Calculated properties

GGA-PBEsol predicts that YCoSi [No. 129] has a K0 of 102 GPa.
r2SCAN meta-GGA predicts that the (100) surface of BaSr2O3 [Immm] (7.4 Å film) has an EA of 0.87 eV.
HSE06 hybrid DFT predicts that MgTl₂Cl₄ [No. 12] has a theoretical lowest direct band-gap energy E_dir of 4.707 eV and a mh* (harmonic average over directions) of 1.039 mₑ.
GGA-PBEsol predicts that HfTiCu [No. 107] has a theoretical Eg of 0.00 eV.
HSE06 hybrid DFT predicts that ordered CdS₀.₂Se₀.₆Te₀.₂ [No. 160] has an E_f of -0.72 eV per atom.
MEAM (force field) predicts that a Mn₂FeNi(100) slab [No. 119] (7.0 Å slab) has a surface formation energy of 1.90 J m⁻².
HISS+SOC predicts that the (100) surface of CaBiO2I [I4mm] (6.0 Å film) has a theoretical lowest direct band-gap energy E_dir of 1.359 eV.
GGA-PBEsol gives V3Mn2Co [P4/mmm] a K0 of 251 GPa.
MACE-MPA-0 (machine-learned potential) predicts that a Heusler MgNi₂Sb(110) slab (6.5 Å slab) has a surface formation energy of 0.73 J m⁻².
GGA-PBEsol gives a Rh-for-Ag substitution in Ti₂Ag [No. 139] (1 out of 9) an energy of substitution of -1.06 eV.
DFT-LDA predicts that a MgSc₂Hf(101̄0) slab [No. 166] (5.5 Å slab) has a density of states within about 0.2 eV of the Fermi energy of 1.579 states/eV per atom.
r2SCAN meta-GGA gives a neutral vacant Ni site in SrCa₂LaNi [No. 123] (30-atom simulation cell) a mean outward relaxation of the nearest neighbours around the defect of 0.069 Å and a largest host-atom relaxation distance of 0.165 Å.
GGA-PBEsol predicts that HfZrTi₂Al₃ [No. 38] has a volume of 17.4 Å^3/atom.
WC gives YSc₂InN₄ [No. 12] a conduction-band effective mass of 0.43 mₑ.
GGA-PBEsol predicts that the (11-20) surface of NbMoN [P3m1] (4.6 Å film) has a theoretical Eg of 0.00 eV.
SG4 predicts that WTiMo₂Se₈ [No. 44] has a density of states within about 0.4 eV of the Fermi energy of 0.345 states/eV per atom.
GGA-PBEsol gives a Sb-for-Ge substitution in LaAu₃Ge [No. 1] (1 out of 7) a unit cell dimension a of 4.924 Å, a lattice parameter b of 4.932 Å, a unit cell dimension c of 5.309 Å, an average distance from the dopant site to its 5 nearest neighbors of 2.773 Å and a relative change in mean atomic volume of 1.071 %.
HSE06 hybrid DFT predicts that a neutral vacant Na site (next to 2 Cl and 4 H) in Na₅HCl₄ [No. 139] (30-atom simulation cell) (remark: doubtful: differences from other cells or methods may come from unequal k-meshes, smearings or other settings) has a largest local spin magnetic moment μ_spin of 0.379 μ_B.
GGA-PBEsol gives the (100) surface of LaCN2F [Cmcm] (7.7 Å film) an EA of 2.06 eV.
r2SCAN meta-GGA gives the (010) surface of Ga2AlP2Sb [Cm] (4.0 Å film) an E_vac − E_VBM of 5.64 eV.
PET-MAD-S 1.6 (machine-learned potential) gives RuRh₄Al₅ [No. 123] (remark: without LO-TO splitting) an ω_max(Γ) of 398 1/cm.
MACE-MPA-0+D3(BJ) (machine-learned potential) predicts that AsSeCl [P21/m] (remark: without LO-TO splitting) has an ω_max(Γ) of 269 1/cm.
RS-DDH gives HfSe₂ [No. 12] a theoretical Eg of 1.02 eV. Experiment gives HfSe2 (phase not stated) a band gap of 1.13 eV (single crystal, 298 K, indirect, E perpendicular to c, optical transmission).
rMS-RPBEl gives a (100) film of Y₃Sc₇ (slab thickness ca. 8 Å, Miller indices {110} in the underlying cubic lattice, Hf substitution at the outermost Sc positions) a density of states within about 0.2 eV of the Fermi energy of 1.654 states/eV per atom.